Cu3BiSe4 [No. 215] by DFT (r2SCAN) → average DOS within approximately ±0.2 eV of the Fermi level 0.597 states/eV per atom